{"formula": "amorphous HfO2 with 6.7 OH/nm²", "case": "diethylzinc adsorbed on a full inhibitor layer of aniline (bound by aniline + OH* → C6H6N* + H2O; 4.2 per nm²), in-plane cell area 1.19 nm²", "xc": "transition-state theory on ωB97M-V//r2SCAN+rVV10", "remark": "not checked against measurements; one patch of a glass that a learned potential made; with estimated vibrations", "Arrhenius activation energy Ea,des for desorption of the intact molecule, T = 250 °C [eV]": 0.56, "base-10 logarithm of the rate constant for desorption of the intact molecule in s⁻¹ at 150 °C": 10.3, "base-10 logarithm of the rate constant for desorption of the intact molecule in s⁻¹ at 250 °C": 11.6, "base-10 logarithm of the rate constant for desorption of the intact molecule in s⁻¹ at 350 °C": 12.4}
{"formula": "bare TiN(100)", "case": "reaction [C6H5N]H* + MoO2(acac)2 → [C6H5N]MoO2(acac)* + Hacac (MoO2(acac)2 = bis(acetylacetonato)dioxomolybdenum) at a full inhibitor layer of aniline (bound by aniline → C6H6N* + ½ H2; 4.5 per nm²), less one molecule per cell,, 1.78 nm² cell", "xc": "r2SCAN+rVV10", "remark": "its electronic state is in doubt", "H–O distance of the forming or breaking bond in the activated complex [angstrom]": 1.08, "Mo–N distance of the forming or breaking bond in the activated complex [angstrom]": 2.01, "N–H distance of the forming or breaking bond in the activated complex [angstrom]": 1.49, "shorter reacting Mo–O bond distance at the saddle point [angstrom]": 2.05, "max of the two reacting Mo-O distances at the TS [angstrom]": 3.47}
{"formula": "bare Ru(0001) slab", "case": "H2O adsorbed on a full inhibitor layer of chlorotrimethylsilane (bound by SiMe3Cl → SiC3H8Cl* + ½ H2; 2.5 per nm²), in-plane cell area 1.57 nm²", "xc": "r2SCAN+rVV10", "remark": "includes a rearrangement of the surface; some of the layer's molecules broke further as it was packed", "closest O···Ru contact, O of the molecule to Ru of the surface [angstrom]": 2.25, "closest H···Cl contact, H of the molecule to Cl of the surface [angstrom]": 2.26, "net Bader charge on the adsorbed molecule [e]": 0.02}
{"formula": "bare Cu(111)", "case": "reaction Ru(tmm)(CO)3 → Ru(tmm)(CO)2* + CO* (Ru(tmm)(CO)3 = tricarbonyl(trimethylenemethane)ruthenium) at a full inhibitor layer of acetylacetone (enol) (bound by Hacac → C5H7O2* + ½ H2; 2.7 per nm²), less one molecule per cell,, 1.48 nm² cell, gas at 10 Pa", "xc": "transition-state theory on optB88-vdW//r2SCAN+rVV10", "remark": "not checked against measurements; an unconfirmed saddle; the inhibitors move aside, over an unknown barrier; with estimated vibrations", "log10 of the rate constant of the reverse reaction in s⁻¹ at 250 °C": 2.5, "log10 of the forward turnover frequency in s⁻¹ at 250 °C, neglecting the reverse reaction": -0.8}
{"formula": "amorphous SiO2 with 4.1 OH/nm²", "case": "reaction O-H* + HfCl4 → O-HfCl3* + HCl at a full inhibitor layer of (tert-butyl)(dimethylamino)dimethylsilane (bound by SiMe2(tBu)(NMe2) + H* → SiC6H15* + C2H7N; 2.1 per nm²), less one molecule per cell,, 1.45 nm² supercell, gas pressure 10 Pa", "xc": "transition-state theory on rev-vdW-DF2//r2SCAN+rVV10", "remark": "not checked against measurements; one patch of a glass that a learned potential made; the slab has a lower form; with estimated vibrations", "Ea(from adsorbed state, 250 °C) in the Arrhenius rate law [eV]": 0.51, "log10 of the rate constant from the adsorbed state in s⁻¹ at 250 °C": 8.2, "log10 of the rate constant of the reverse reaction in s⁻¹ at 250 °C": 11.5, "log10 of the reactive uptake coefficient at 250 °C": -1.8}
{"formula": "bare W(110) slab", "case": "reaction SiH3(NSi2H6) → SiH3* + NSi2H6* at a full inhibitor layer of aniline (bound by aniline → C6H6N* + ½ H2; 2.7 per nm²), in-plane cell area 1.48 nm²", "xc": "r2SCAN+rVV10", "remark": "not checked against measurements; other bonds change too", "reaction energy from the separated reactants to the adsorbed products [eV]": -1.72}
{"formula": "bare Mo(110) slab", "case": "AlCl3 adsorbed on a full inhibitor layer of aniline (bound by aniline → C6H6N* + ½ H2; 2.6 per nm²), less one molecule per cell,, in-plane cell area 1.54 nm²", "xc": "transition-state theory on r2SCAN+rVV10", "remark": "not checked against measurements; with estimated vibrations", "Arrhenius activation energy Ea,des for desorption of the intact molecule, T = 250 °C [eV]": 3.21, "log10 of the frequency factor for molecular desorption in s⁻¹ at 250 °C": 16.9, "base-10 logarithm of the rate constant for desorption of the intact molecule in s⁻¹ at 150 °C": -21.3, "base-10 logarithm of the rate constant for desorption of the intact molecule in s⁻¹ at 250 °C": -14.0, "base-10 logarithm of the rate constant for desorption of the intact molecule in s⁻¹ at 350 °C": -9.0}